{"compound": "In dangling bond with two P and one O back bonds near the interface between Al2O3 and In-terminated InP(001)", "system": "0.4 Å below interface 1 on the InP side, top Al2O3/cation-terminated InP(001) interface", "method": "hybrid DFT (HSE06)", "remark": "one site in one model; shallow levels aren't counted; includes a wider rearrangement of the stack", "stable charge state at the VBM of InP [e]": 1, "equilibrium charge state with EF at the conduction band edge of InP [e]": 0.00}